DFT results

Compound	System	Functional	Remark	Share of the named motion in the band [%]
hydroxylated α-cristobalite SiO2(101) (single silanols, 4.9 OH/nm²)	band of the wag of CH2 bonded to C and O (mixed with the umbrella of CH3 bonded to C; 3 modes per cell) at the reacting site after the step O-H* + Hf(OEt)4 → O-Hf(OEt)3* + EtOH, 1.6 nm² cell	r²SCAN+rVV10	the product may have lower forms	56